According to HISS, an N vacancy with added O near the interface of SiO2 on GaN(1-100) (0.5 Å into the GaN from interface 1) (remark: one site in one model; the same calculation in HSE06 missed its lab check) has a transition level above valence band of GaN (+1/-1) of 3.36 eV. According to HSE06, an N vacancy near the interface of Al0.5Ga0.5N strained in-plane to the GaN(0001) lattice (3.5 Å into the Al0.5Ga0.5N from interface 1, the Ga-face (0001) of GaN against Al0.5Ga0.5N, site bonded to 2 Al + 2 Ga) (remark: one site in one model; a metastable level; this method missed its lab check) has a transition level above valence band of GaN (+3/+2) of 0.73 eV, a transition level below conduction band of GaN (+3/+2) of 2.48 eV, a transition level above valence band of Al0.5Ga0.5N (+3/+2) of 1.02 eV, a transition level below conduction band of Al0.5Ga0.5N (+3/+2) of 3.13 eV, a transition level above valence band of GaN (+2/+1) of 0.54 eV and a transition level below conduction band of GaN (+2/+1) of 2.67 eV. At the TASK level, near-interface O vacancy in HfO2/GaN(0001) (4.7 Å deep in a-HfO2 on N-face GaN (000-1), interface 2, 3 Hf neighbours) (remark: one site in one model; a metastable level in HSE06; the same calculation in HSE06 missed its lab check) shows a transition level above valence band of GaN (+1/0) of 2.96 eV. According to HSE06, an O vacancy with added 2 H near the interface of Al2O3 on GaN(0001) (1.1 Å into the amorphous Al2O3 from interface 1, the Ga face, (0001), of GaN against Al2O3) (remark: one site in one model; one charge is only metastable; the passivant doesn't stay bonded at the defect; this method missed its lab check) has a transition level above valence band of GaN (+3/+2) of -0.08 eV. At the r²SCAN level, Ga vacancy near the pseudomorphic Al0.25Ga0.75N/GaN(0001) interface (1.0 Å deep in GaN from interface 1, the Ga-polar (0001) face of GaN in contact with Al0.25Ga0.75N, 4-fold N coordinated) (remark: one site in one model; a metastable level in HSE06; the defect moves or rebonds away from this site; the same calculation in HSE06 missed its lab check) shows a transition level above valence band of GaN (+3/+2) of 0.34 eV. According to HSE06, V_Ga near the Al2SiO5/GaN(0001) interface (3.5 Å deep in GaN from interface 1, the Ga-polar (0001) face of GaN in contact with Al2SiO5, 4-fold N coordinated) (remark: one site in one model; a metastable level; the defect moves or rebonds away from this site; includes a wider rearrangement of the stack; not converged with the cell's size; this method missed its lab check) has a transition level above valence band of GaN (+2/+1) of 2.30 eV, a transition level below conduction band of GaN (+2/+1) of 0.91 eV, a transition level above valence band of amorphous Al2SiO5 (+2/+1) of 3.08 eV, a transition level below conduction band of amorphous Al2SiO5 (+2/+1) of 2.63 eV and a transition level above valence band of GaN (+2/-1) of 2.05 eV. At the r²SCAN level, an N vacancy with added H near the interface of Si3N4 on the polar faces of GaN (1.4 Å into the GaN from interface 1, the Ga face, (0001), of GaN against Si3N4) (remark: one site in one model; one charge is only metastable; the passivant doesn't stay bonded at the defect; the defect moves or rebonds away from this site; its depth differs with its charge; the same calculation in HSE06 missed its lab check) shows a transition level above valence band of GaN (0/-1) of 2.69 eV and a transition level above valence band of GaN (-1/-2) of 2.90 eV.